- GeSi5 in C2/m, -0.5% uniaxial strain along [001]: PBE0 calculated minimum direct energy gap 2.083 eV
- ZnMg$_6$O$_7$ in R$\bar{3}$m, No. 166: PW91 calculated minimum direct energy gap 3.366 eV
- tetragonal barium peroxide: GLLB-SC calculated minimum direct energy gap 5.395 eV
- 24R-silicon carbide, (0001) in-plane biaxial strain of +1%: mBJ calculated minimum direct energy gap 3.809 eV [experiment: unstrained SiC (3C, F-43m): smallest direct gap = 6.0 eV (298 K)]